DFT results

Within PET-OMat-S (machine-learned potential), ordered Hf0.8Zr0.2Ag [P4/mmm] is found to have a single-crystal elastic constant C44 of 55.80 GPa and a Poisson's ratio (Voigt–Reuss–Hill average) of 0.399. Within SevenNet-l3i5 (machine-learned potential), ordered In0.5Ga0.5Sb [R-3m] is found to have a single-crystal elastic constant C44 of 20.90 GPa, a Poisson's ratio (Voigt–Reuss–Hill average) of 0.375, a polycrystalline longitudinal sound velocity of 3.159 km/s, a transverse elastic wave velocity in the polycrystal of 1.413 km/s and a Debye temperature from elastic constants of 158.6 K. PdBa2Se [R-3m] was studied in MACE-MPA-0 (machine-learned potential), where its single-crystal elastic constant C44 equals 18.06 GPa, its Poisson's ratio (Voigt–Reuss–Hill average) equals 0.281, its polycrystalline longitudinal sound velocity equals 3.214 km/s, its transverse elastic wave velocity in the polycrystal equals 1.775 km/s and its Debye temperature from elastic constants equals 177.7 K. Within PBEsol+SOC, AgRh2Ge [Fm-3m] is found to have a single-crystal elastic constant C44 of 20.50 GPa, a Poisson's ratio (Voigt–Reuss–Hill average) of 0.439, a polycrystalline longitudinal sound velocity of 4.667 km/s, a transverse elastic wave velocity in the polycrystal of 1.541 km/s and a Debye temperature from elastic constants of 215.2 K.